HSE06 predicts that monoclinic intermetallic Mg$_7$In$_2$Ga$_2$ (100) (space group C2/m) (6.8 Å thick film) has a work function of 3.8 eV.
optB88-vdW gives vanadium on the tungsten site (next to 5 S and 1 Te) in monoclinic W$_3$S$_4$Te$_2$ (space group Cm) (1/9 substitution) (remark: doubtful: it includes the strain energy of another functional's geometry) a substitution energy of -0.5 eV.